Formula	Space group	System	Theory	Remark	Result
orthorhombic LiNaClBr	Pmm2	-	BEEF-vdW	doubtful: it includes the strain energy of another functional's geometry	enthalpy of mixing ΔH<sub>mix</sub> from the P-4m2 end members Li<sub>2</sub>ClBr and Na<sub>2</sub>ClBr 13.20 meV atom⁻¹
tetragonal Zr-V-Zn compound Zr<sub>2</sub>VZn	P4/mmm	at the lattice parameters of Ti<sub>2</sub>VZn	optB88-vdW	-	DOS within ~0.2 eV of E<sub>F</sub> 1.005 states/eV per atom; average v<sub>F</sub> 3.335 10⁵ m/s